First-principles data

According to HSE06 + Boltzmann transport with a constant relaxation time, Nb7B4C4 (Immm) (r2SCAN-relaxed structure, a < b < c) (remark: the same calculation in r2SCAN missed its lab check on Hall coefficients for a constant mean free path; so anisotropic that a polycrystal's value can lie far from the mean) has an ordinary weak-field Hall coefficient at 295 K (negative if electron-like) (field along a) of -5.92 ×10⁻¹⁰ m³/C, an ordinary weak-field Hall coefficient at 295 K (negative if electron-like) (field along b) of -6.38 ×10⁻¹⁰ m³/C, an ordinary weak-field Hall coefficient at 295 K (negative if electron-like) (field along c) of -4.27 ×10⁻¹⁰ m³/C and an ordinary weak-field Hall coefficient at 295 K (negative if electron-like) (averaged over directions) of -5.52 ×10⁻¹⁰ m³/C. According to PBEsol + Boltzmann transport with a constant mean free path, SnCuCa (Imm2) (relaxed using the r2SCAN functional, a the shortest axis and b the longest) (remark: the same calculation in r2SCAN missed its lab check; so anisotropic that a polycrystal's value can lie far from the mean) has an ordinary weak-field Hall coefficient at 295 K (negative if electron-like) (field along a) of 3.34 ×10⁻¹⁰ m³/C, an ordinary weak-field Hall coefficient at 295 K (negative if electron-like) (field along b) of 6.72 ×10⁻¹⁰ m³/C, an ordinary weak-field Hall coefficient at 295 K (negative if electron-like) (field along c) of 3.83 ×10⁻¹⁰ m³/C and an ordinary weak-field Hall coefficient at 295 K (negative if electron-like) (averaged over directions) of 4.63 ×10⁻¹⁰ m³/C. According to r2SCAN+SOC + Boltzmann transport with a constant mean free path, Cd2Cu9Ca (P4/mbm) (r2SCAN-optimized geometry) (remark: the same calculation in r2SCAN missed its lab check) has an ordinary weak-field Hall coefficient at 295 K (negative if electron-like) (field along a) of -0.641 ×10⁻¹⁰ m³/C, an ordinary weak-field Hall coefficient at 295 K (negative if electron-like) (field along c) of -1.98 ×10⁻¹⁰ m³/C and an ordinary weak-field Hall coefficient at 295 K (negative if electron-like) (averaged over directions) of -1.09 ×10⁻¹⁰ m³/C. At the r2SCAN+SOC + Boltzmann transport with a constant mean free path level, Pd2Lu7Te2 (Imm2) (relaxed using the r2SCAN functional, a the shortest axis and b the longest) (remark: the same calculation in r2SCAN missed its lab check; so anisotropic that a polycrystal's value can lie far from the mean) shows an ordinary weak-field Hall coefficient at 295 K (negative if electron-like) (field along a) of 7.26 ×10⁻¹⁰ m³/C, an ordinary weak-field Hall coefficient at 295 K (negative if electron-like) (field along b) of -7.19 ×10⁻¹⁰ m³/C, an ordinary weak-field Hall coefficient at 295 K (negative if electron-like) (field along c) of -5.13 ×10⁻¹⁰ m³/C and an ordinary weak-field Hall coefficient at 295 K (negative if electron-like) (averaged over directions) of -1.69 ×10⁻¹⁰ m³/C.